Computed values

r2SCAN+rVV10 predicts that a body-centered cubic tungsten(110)/osmium(10-11) junction, lattice match 3 has a work of separation W_sep of 6.57 J/m², a minimum interfacial distance of 2.49 Å and a V_CPD of -0.319 eV.
r2SCAN+rVV10 with HSE06 band edges predicts that titanium(0001)/1L-MoTe2 (remark: this method failed a lab check: a barrier's change between two contacts, against spectra) has a φ_Bn of 0.641 eV and a φ_Bp of 0.735 eV.
HSE06+SOC predicts that In0.375Al0.5Ga0.125N/AlN on GaN(0001) has a conduction band discontinuity ΔE_c (positive if higher in AlN) of 1.90 eV.
r2SCAN predicts that the (011) surface of CoNi (Pmma) has an E_surf of 2.41 J/m².
r2SCAN+rVV10 predicts that P-62m Pt2Ge(10-11) on Fm-3m CaO(100) (remark: this method failed a lab check: work of separation) has a work of separation W_sep of 1.32 J/m².
r2SCAN+rVV10 predicts that Cmcm YGe3(010) on P-4m2 AlGaAs2(001) [zincblende (100)] has a minimum interfacial distance of 2.55 Å and an interfacial dipole shift of -1.72 eV.
r2SCAN+rVV10 predicts that V(110) on Hf-ended SrHfO3(101) (orthorhombic perovskite structure) (remark: this method failed a lab check: a work of adhesion's change between two substrates) has a work of separation W_sep of 2.03 J/m², a work of adhesion (capped at twice the metal surface energy) of 2.03 J/m² and a wetting angle of 108 deg.
r2SCAN+rVV10 gives a magnesium chloride (0001)/lead bromide (001) junction a work of separation W_sep of 0.172 J/m², a minimum interfacial distance of 3.45 Å and an interfacial dipole shift of 0.0161 eV.
r2SCAN+rVV10 with HSE06 band edges gives boron arsenide (110) covered by PdCoO2(01-12) (remark: this method failed a lab check: a barrier's change between two metals on one substrate) a φ_Bn of 1.09 eV and a φ_Bp of 0.663 eV.
r2SCAN+rVV10 with HSE06 band edges predicts that sodium fluoride (100) on K2PtS2(001) has a valence band discontinuity ΔE_v (positive if higher in NaF) of -5.03 eV and a conduction band discontinuity ΔE_c (positive if higher in NaF) of 1.40 eV.
HSE06+SOC predicts that the junction between InGaAs (In content 43.75%) and AlGaAs (Al content 6.25%) grown on GaAs(001) has a conduction band discontinuity ΔE_c (positive if higher in Al0.0625Ga0.9375As) of 0.391 eV, a valence band discontinuity ΔE_v (positive if higher in In0.4375Ga0.5625As) of 0.198 eV, a computed band gap E_g of In0.4375Ga0.5625As of 0.784 eV and a computed band gap E_g of Al0.0625Ga0.9375As of 1.37 eV.
r2SCAN+rVV10 with HSE06 band edges gives strontium sulfide (100) on SrCuAs(10-10) a valence band discontinuity ΔE_v (positive if higher in SrS) of -2.55 eV and a conduction band discontinuity ΔE_c (positive if higher in SrS) of 0.344 eV.